Simulation summary

NiRuSi₄ (P4/mmm) | RPBE (remark: doubtful: the cell and its end members may not have kept one structure) | energy relative to the composition-weighted average of NiSi₂ and RuSi₂ in their Fm3̄m forms: -53.94 meV atom⁻¹
Ni₃RuSi₈ (Pm3̄m) | r2SCAN (remark: doubtful: it includes the strain energy of another functional's geometry) | energy relative to the composition-weighted average of NiSi₂ and RuSi₂ in their Fm3̄m forms: -59.00 meV atom⁻¹